WC run on BiSc3O4S2 [Amm2] (remark: doubtful: it includes the strain energy of another functional's geometry) finished: formation enthalpy = -2.47 eV atom⁻¹